DFT results

1. AlAs (F-43m) with Ge on 3.12% of the As sites (6.8×10²⁰ cm⁻³), periodic array of neutral dopants, at the undoped r2SCAN lattice, no spin-orbit coupling: LAK on r2SCAN geometries (remark: not checked against measurements) Fermi level below the valence band edge (undoped host with as many holes in jellium) 0.146 eV
2. InAs (space group F-43m) doped with Ca to 1.1×10²¹ cm⁻³ (6.25% substitution of In), periodic array of neutral dopants, at the undoped r2SCAN+rVV10 lattice, no spin-orbit coupling: HSE06 on r2SCAN geometries (remark: not checked against measurements) Fermi level below the valence band edge (undoped host with as many holes in jellium) 0.299 eV